First-principles data

DFT (LDA) run on Zr3TiCo2Ni2Ge4 (space group Pm) (remark: doubtful: it includes the strain energy of another functional's geometry) finished: energy of mixing from Zr2CoNiGe2 and Ti2CoNiGe2 in the Pmc21 structure = 7.355 meV/atom